{"formula": "As1 Rb1 S6", "sg": "P2_1/m, #11", "xc": "r²SCAN+rVV10", "mean atomic volume [A^3/atom]": 26.9}
{"formula": "Bi3 Mo15 Sn2", "sg": "P4/mmm, #123", "xc": "r²SCAN+rVV10", "density ρ [g/cc]": 10.01, "cohesive energy [eV per atom]": 5.20, "N(E_F) [per eV per atom]": 0.515}
{"formula": "H3 K3 S2 Si1", "sg": "I4cm, #108", "xc": "HSEsol", "mean atomic volume [A^3/atom]": 22.1}
{"formula": "In2 S1 Sb1 Se1", "sg": "P-3m1, #164", "xc": "r²SCAN+rVV10", "calculated bandgap [eV]": 0.30}
{"formula": "sillenite Bi12SiO20", "case": "chlorine interstitial defect", "xc": "the study of a defect (r²SCAN, against HSE06's band edges)", "energy of formation of the defect with the Fermi energy at the gap centre, in the growth limit that favours it [eV]": 2.58, "chlorine interstitial defect formation energy relative to the pure element, with the Fermi level at midgap [eV]": 0.93}
{"formula": "Ni1 P1 Se1", "sg": "Pbca, #61", "case": "(001) face, NSP calculation", "xc": "r2SCAN", "work function [eV]": 4.98}
{"formula": "Cs1 La3 Pd2 Te3", "sg": "P-3m1, #164", "xc": "r²SCAN+rVV10", "formation energy [eV per atom]": -1.42}
{"formula": "F1 La1 O3 Se1", "sg": "P2_1/c, #14", "case": "(100) face", "xc": "r2SCAN", "surface energy γ [J/m^2]": 0.48}
{"formula": "K3Sr2Ca2Bi3F20", "sg": "I41/amd", "case": "(116) surface", "xc": "r2SCAN", "surface energy γ [J/m^2]": 0.38}
{"formula": "calcite-type GaBO3", "sg": "R-3c", "case": "neutral O vacancy, O-rich", "xc": "HSE06", "formation energy [eV]": 6.21}
{"formula": "Mg2MnN2", "sg": "Immm", "case": "(103) surface", "xc": "r²SCAN+rVV10", "work function [eV]": 2.97}
{"formula": "Ba3 N1 Nb2 O6", "sg": "I4/mmm, #139", "xc": "r2SCAN", "mean atomic volume [A^3/atom]": 15.2}